Calculated properties

[r2SCAN molecular dynamics] pristine Al(111) after an uptake of 3.6 Br atoms nm⁻², recoil ejection of AlBr from the surface, COM kick to AlBr along the outward normal, 6 Al-Al bonds to slab, group's Al at depth 2.35 Å from topmost atom, A_cell = 0.83 nm², T = 0 K (remark: this method missed its lab check on differences between elements' cohesive energies; the threshold for a recoil of one of its atoms alone could be quite different): threshold recoil energy = 2.82 eV, ratio of the threshold recoil energy to the frozen-atom removal energy = 1.16
[LAK on r2SCAN geometries] amorphous In-Ga-Zn oxide (In:Ga:Zn = 2:3:1), Ga atom (bonded to 5 O; 3.10 Å from the defect) at an O vacancy holding two H (charge +2; as one H on metal and a hydroxyl; the missing O was bonded to 1 In and 2 Ga; nearest metals Ga at 1.9 Å, In at 1.9 Å, Ga at 3.1 Å, Ga at 3.2 Å and Ga at 3.6 Å) (remark: such values missed their lab check; a learned potential made the glass; includes a lasting rearrangement of the glass): quadrupole coupling C_Q of ⁷¹Ga = 15.1 MHz
[r2SCAN] an O vacancy with added H near the interface of SiO2 on the polar faces of GaN, 1.2 Å into the amorphous SiO2 from interface 1, the Ga face, (0001), of GaN against SiO2 (remark: one site in one model; the passivant doesn't stay bonded at the defect; includes a wider rearrangement of the stack; not checked against measurements): binding energy (positive if bound) relative to interstitial H 3.9 Å into the amorphous SiO2 (Fermi level at the VBM of GaN) = -1.06 eV
[r2SCAN on r2SCAN+rVV10 geometries] aminated monoclinic HfO2(001) slab with 3.8 NH2 and 3.8 OH per nm², both in bridge sites, intact adsorbed BCl3, surface coverage 0.95 nm⁻² (remark: the surface is metastable, as it has a lower form): shift of the vacuum level by the adsorbate (relative to the adsorbate-free surface) = 1.16 eV
[r2SCAN molecular dynamics] pristine Ru(0001) after an uptake of 5.3 O atoms nm⁻², recoil ejection of O from the surface, 5.67 eV O recoil perpendicular to and away from the surface, outermost site, 3 O–Ru surface bonds, cell area 0.76 nm², 0 K, one run: gain in potential energy (at 6.82 fs) = 1.55 eV, gain in potential energy (at 15.82 fs) = 3.72 eV, gain in potential energy (at 29.09 fs) = 4.61 eV, gain in potential energy (at 43.62 fs) = 4.98 eV, gain in potential energy (at 64.62 fs) = 5.24 eV
[r2SCAN] c-BN, silicon in an interstitial position, defect charge of +2: on-site force constant of Si (softest direction) = 41.1 eV/Å², on-site force constant of Si (intermediate direction) = 46.0 eV/Å², on-site force constant of Si (stiffest direction) = 49.4 eV/Å²
[rev-vdW-DF2] the reaction Rh(cod)(Cp)* → Rh(Cp)* + cod* on Rh(111) precovered with 5.1 H per nm², 1.57 nm² cell, cod: 1,5-cyclooctadiene (remark: this method missed its lab check on clean surfaces' barriers; DFT didn't follow the whole path; the clean surface's value is doubtful): energy of the transition state less that on the clean surface, both relative to the gas = -0.02 eV
[r2SCAN] amorphous Ga-Zn oxide (Ga:Zn = 1:1), O atom (bonded to 1 Ga and 3 Zn; 3.62 Å from the defect) at an O vacancy holding one H (charge +1; as H on metal; the missing O was bonded to 2 Ga and 1 Zn; nearest metals Zn at 1.9 Å, Ga at 2.0 Å, Ga at 3.1 Å, Zn at 3.3 Å and Zn at 3.5 Å) (remark: such values missed their lab check; a learned potential made the glass): quadrupole coupling C_Q of ¹⁷O = 4.51 MHz, field-gradient asymmetry η = 0.56
[ωB97M-V/SMD//B3LYP-D4] the first transition state in the aqueous cleavage of the Hf-O bond of Hf(OH)3-OZr(OH)3 (a cluster model of doped or mixed HfO2) by HF2⁻, 3 further explicit waters, etchant at 1 mol/L, a path on which the metal first binds the new group; at this point: Hf-F forms and H transfer: Hf-O Wiberg bond order (bond to the leaving group) = 0.43, intrinsic atomic orbital charge on the central Hf = 1.74 e, intrinsic atomic orbital charge on the leaving O = -0.83 e, Hf-F Wiberg bond order (forming bond) = 0.07
[optB88-vdW//rev-vdW-DF2] surface reaction SiH3CH3* → SiH2CH3* + H* over CoSi(100) (Co/Si termination) at a Me-amd coverage of 3.2 per nm², 1.56 nm² cell, Me-amd: N,N'-dimethylacetamidinate (remark: the same calculation in rev-vdW-DF2 missed its lab check on clean surfaces' barriers; the layer has a lower arrangement that the search missed; the clean surface's cell may differ in width): energy of the transition state less that on the clean surface, both relative to the gas = 1.08 eV
[PBEsol on r2SCAN geometries] HfB2 in P6/mmm, Si migration by the vacancy mechanism, on Hf's site, paired with a vacancy of Hf (remark: not checked against measurements; may not be converged with the cell's size): solute-vacancy binding energy (positive if they attract) = 0.91 eV
[RPBE ΔSCF on r2SCAN+rVV10 geometries] half-monolayer (2×1) phase of O in triply coordinated sites on Mo(110), C atom (in C3H8N; bonded to 3 H and N) of reacted Zr(NEtMe)4 (split into C9H24N3Zr (on Mo and O) and C3H8N (on Mo)), surface coverage 0.55 nm⁻² (remark: its lab check passed, but had no case like this; other products may be lower): core-level C 1s binding energy (from the Fermi level, calibrated to one measured line) = 284.96 eV
[DD-r2SCAN] 4H-SiC in No. 186, niobium on the silicon site, lowest-energy configuration for each charge state (remark: not checked against measurements): lowest principal value of the elastic dipole (positive if it expands the crystal) (charge +1, Fermi level at the valence band top) = 3.8 eV, middle principal value of the elastic dipole (positive if it expands the crystal) (charge +1, Fermi level at the valence band top) = 13.8 eV, highest principal value of the elastic dipole (positive if it expands the crystal) (charge +1, Fermi level at the valence band top) = 13.8 eV
[r2SCAN] tetragonal Ta4N5 in No. 87, one C atom captured by the N monovacancy, lowest in energy of the symmetry-distinct N sites (remark: not checked against measurements): log10 of the vacancies per host atom needed to trap half of the C (100 °C) = -62.2, log10 of the vacancies per host atom needed to trap half of the C (400 °C) = -34.7, log10 of the vacancies per host atom needed to trap half of the C (800 °C) = -21.9
[r2SCAN on HSE06 geometries] ZrSiO4 in I41/amd, Al on Si's site next to interstitial H, charge -1, spin 1/2, about C1 symmetry, nucleus: Zr with 8 O at 2.17 to 2.34 Å and 1 H at 2.49 Å, with the most spin (remark: this charge is never the stable one): net spin on the atom (in its Voronoi cell) = 0.628 electrons
[RPBE on rescaled PBEsol geometries] cubic Pt in No. 225, solute element Fe at the (111)-oriented free surface, (332) vicinal, no reconstruction, step B (close-packed, triangular microfacet), 12.8 Å terraces, 1 Fe/8.3 Å of step, vs. first-layer Fe_Pt at mid-terrace (remark: not checked against measurements): site energy (in place of a step-edge Pt atom) = 0.00 eV, site energy (in place of a top-layer Pt atom at the step's foot) = -0.11 eV, site energy (attached to the step as an adatom, with the extra Pt atom at the bulk's energy) = 0.38 eV, site energy (as an adatom on the terrace, with the extra Pt atom at the bulk's energy) = 0.97 eV